Computed values

1. gaseous ZnFCl, name: chlorofluorozinc: ωB97M-V without VV10//ωB97X-D3(BJ) molecular dipole moment 0.62 D
2. gaseous SbBr2, name: antimony dibromide: ωB97M-V without VV10//ωB97X-D3(BJ) molecular dipole moment 2.17 D
3. Na–Cs pair (neutral atoms, isolated), for the lowest state found, signed by the polarity of the cesium end: scalar-relativistic r2SCAN (remark: the basis may hold a barely bound electron too tightly) dipole moment function μ(R) at R = 0.35 Å -0.04 D
4. gaseous SnCl2(C2H4): PBE0-D3(BJ) dipole moment μ 4.10 D, E_HOMO -7.47 eV, calculated HOMO-LUMO energy gap 5.27 eV, ZPE correction to the electronic energy 144.1 kJ mol⁻¹, S°(298 K) 400 J/(mol K), harmonic IR peak position of the most intense band 1034 cm-1
5. gaseous CH2CHCCH: PBE0-D3(BJ) permanent dipole moment 0.43 D, E_HOMO -7.22 eV, calculated HOMO–LUMO energy gap 6.16 eV, zero-point correction 161.0 kJ mol⁻¹, S°(298 K) 277 J/(mol K)
6. Ti–Rb pair (neutral atoms, isolated), for the lowest state found, signed by the polarity of the rubidium end: scalar-relativistic r2SCAN dipole moment function μ(R) at R = 0.25 Å 0.91 D, dipole moment function μ(R) at R = 0.3 Å 1.11 D, dipole moment function μ(R) at R = 0.35 Å 2.30 D, dipole moment function μ(R) at R = 0.4 Å 2.08 D, dipole moment function μ(R) at R = 0.45 Å 2.18 D, dipole moment function μ(R) at R = 0.5 Å 2.31 D
7. Rh–Os pair (neutral atoms, isolated), for the lowest state found, signed by the polarity of the osmium end: scalar-relativistic r2SCAN dipole moment function μ(R) at R = 1.5 Å -0.15 D, dipole moment function μ(R) at R = 1.6 Å 0.01 D, dipole moment function μ(R) at R = 1.8 Å 0.34 D, dipole moment function μ(R) at R = 2 Å -0.24 D, dipole moment function μ(R) at R = 2.2 Å -0.76 D
8. gaseous VO(OH)3, name: trihydroxooxovanadium: ωB97M-V without VV10//ωB97X-D3(BJ) molecular dipole moment 1.70 D
9. an isolated pair of neutral Mg and V atoms, lowest electronic state found, positive if the V end is positive: scalar-relativistic r2SCAN dipole moment function μ(R) at R = 1 Å 1.17 D, dipole moment function μ(R) at R = 1.1 Å 2.74 D, dipole moment function μ(R) at R = 1.2 Å 3.75 D, dipole moment function μ(R) at R = 1.3 Å 3.88 D, dipole moment function μ(R) at R = 1.4 Å 0.65 D, dipole moment function μ(R) at R = 1.5 Å 1.06 D
10. gaseous ZnMe(iPr): PBE0-D3(BJ) dipole moment μ 0.17 D, E_HOMO -6.54 eV, calculated HOMO-LUMO energy gap 6.22 eV, ZPE correction to the electronic energy 335.4 kJ mol⁻¹, S°(298 K) 373 J/(mol K), harmonic IR peak position of the most intense band 3003 cm-1
11. gaseous La(SMe)3: PBE0-D3(BJ) dipole moment μ 0.01 D, E_HOMO -6.58 eV, calculated HOMO-LUMO energy gap 4.70 eV, ZPE correction to the electronic energy 303.0 kJ mol⁻¹, S°(298 K) 479 J/(mol K), harmonic IR peak position of the most intense band 319 cm-1
12. gaseous RhBr(CO)2, name: bromodicarbonylrhodium: ωB97M-V without VV10//ωB97X-D3(BJ) molecular dipole moment 3.17 D
13. gaseous Br2: PBE0-D3(BJ) permanent dipole moment 0.00 D, E_HOMO -8.07 eV, calculated HOMO–LUMO energy gap 4.53 eV, zero-point correction 2.0 kJ mol⁻¹, S°(298 K) 245 J/(mol K)
14. Pd–Ag pair (neutral atoms, isolated), for the lowest state found, signed by the polarity of the silver end: scalar-relativistic r2SCAN dipole moment function μ(R) at R = 2.4 Å 0.15 D
15. gaseous GaCl(NMe2)2: PBE0-D3(BJ) dipole moment μ 2.58 D, E_HOMO -6.14 eV, calculated HOMO-LUMO energy gap 5.68 eV, ZPE correction to the electronic energy 434.5 kJ mol⁻¹, S°(298 K) 458 J/(mol K), harmonic IR peak position of the most intense band 2981 cm-1
16. gaseous Cu3(C5H7N2)3 (C5H7N2 has SMILES Cc1cc(C)[n-]n1), from the crystal with space group P-1, 2 formula units per primitive cell: rev-vdW-DF2 molecular dipole moment 0.01 D, average length of the Cu–N bonds 1.842 Å
17. gaseous Pt(CH3)2(CO)2: ωB97X-D3(BJ) molecular dipole moment 1.46 D
18. gaseous SnEt3, name: triethyltin: ωB97M-V without VV10//ωB97X-D3(BJ) molecular dipole moment 0.35 D
19. gaseous TiCp(NH2)2, name: diamido(cyclopentadienyl)titanium: ωB97M-V without VV10//ωB97X-D3(BJ) molecular dipole moment 0.44 D
20. gaseous SiMe2(SiMe3), name: dimethyl(trimethylsilyl)silicon: ωB97M-V without VV10//ωB97X-D3(BJ) molecular dipole moment 0.58 D
21. W–Re pair (neutral atoms, isolated), for the lowest state found, signed by the polarity of the rhenium end: scalar-relativistic r2SCAN dipole moment function μ(R) at R = 0.45 Å -0.47 D, dipole moment function μ(R) at R = 0.5 Å -0.46 D, dipole moment function μ(R) at R = 0.6 Å -0.53 D, dipole moment function μ(R) at R = 0.7 Å -3.77 D, dipole moment function μ(R) at R = 0.8 Å -1.27 D, dipole moment function μ(R) at R = 0.9 Å -0.40 D
22. W–Tl pair (neutral atoms, isolated), for the lowest state found, signed by the polarity of the thallium end: scalar-relativistic r2SCAN dipole moment function μ(R) at R = 1.6 Å -2.74 D, dipole moment function μ(R) at R = 1.8 Å -1.89 D, dipole moment function μ(R) at R = 2 Å -1.00 D, dipole moment function μ(R) at R = 2.2 Å -1.04 D, dipole moment function μ(R) at R = 2.4 Å 0.44 D, dipole moment function μ(R) at R = 2.6 Å 0.46 D
23. S–Fe pair (neutral atoms, isolated), for the lowest state found, signed by the polarity of the iron end: scalar-relativistic r2SCAN dipole moment function μ(R) at R = 1.1 Å 0.72 D, dipole moment function μ(R) at R = 1.2 Å 1.22 D, dipole moment function μ(R) at R = 1.3 Å 1.59 D, dipole moment function μ(R) at R = 1.4 Å 2.01 D, dipole moment function μ(R) at R = 1.5 Å 2.45 D, dipole moment function μ(R) at R = 1.6 Å 2.92 D
24. gaseous Ta(NEt2)2, name: bis(diethylamido)tantalum: ωB97M-V without VV10//ωB97X-D3(BJ) molecular dipole moment 0.67 D
25. P–Sc pair (neutral atoms, isolated), for the lowest state found, signed by the polarity of the scandium end: scalar-relativistic r2SCAN dipole moment function μ(R) at R = 0.15 Å -1.76 D, dipole moment function μ(R) at R = 0.2 Å -1.75 D, dipole moment function μ(R) at R = 0.25 Å 1.77 D, dipole moment function μ(R) at R = 0.3 Å 3.32 D, dipole moment function μ(R) at R = 0.35 Å 5.39 D, dipole moment function μ(R) at R = 0.4 Å 5.32 D
26. an isolated pair of neutral H and Sn atoms, lowest electronic state found, positive if the Sn end is positive: scalar-relativistic r2SCAN dipole moment function μ(R) at R = 0.05 Å -0.02 D, dipole moment function μ(R) at R = 0.07 Å 0.03 D, dipole moment function μ(R) at R = 0.1 Å 0.06 D, dipole moment function μ(R) at R = 0.125 Å 0.07 D, dipole moment function μ(R) at R = 0.15 Å 0.06 D, dipole moment function μ(R) at R = 0.2 Å 0.07 D
27. gaseous CuEt: PBE0-D3(BJ) dipole moment μ 1.48 D, E_HOMO -6.01 eV, calculated HOMO-LUMO energy gap 4.31 eV, ZPE correction to the electronic energy 167.9 kJ mol⁻¹, S°(298 K) 288 J/(mol K), harmonic IR peak position of the most intense band 1158 cm-1
28. gaseous BiOF, name: fluorooxobismuth: ωB97M-V without VV10//ωB97X-D3(BJ) molecular dipole moment 5.23 D
29. gaseous Si(CH3)2(N(CH3)2)(OCHO): ωB97X-D3(BJ) molecular dipole moment 1.79 D
30. an isolated pair of neutral S and Tl atoms, lowest electronic state found, positive if the Tl end is positive: scalar-relativistic r2SCAN dipole moment function μ(R) at R = 0.7 Å -1.29 D, dipole moment function μ(R) at R = 0.8 Å 0.67 D, dipole moment function μ(R) at R = 0.9 Å 0.92 D, dipole moment function μ(R) at R = 1 Å 0.74 D, dipole moment function μ(R) at R = 1.1 Å 0.54 D, dipole moment function μ(R) at R = 1.2 Å 0.43 D
31. gaseous Ta(SiMe3)F4, name: tetrafluoro(trimethylsilyl)tantalum: ωB97M-V without VV10//ωB97X-D3(BJ) molecular dipole moment 2.20 D
32. H–Cs pair (neutral atoms, isolated), for the lowest state found, signed by the polarity of the cesium end: scalar-relativistic r2SCAN dipole moment function μ(R) at R = 0.05 Å 0.21 D, dipole moment function μ(R) at R = 0.07 Å 0.06 D, dipole moment function μ(R) at R = 0.1 Å 0.07 D, dipole moment function μ(R) at R = 0.125 Å 0.11 D, dipole moment function μ(R) at R = 0.15 Å 0.09 D, dipole moment function μ(R) at R = 0.2 Å -0.41 D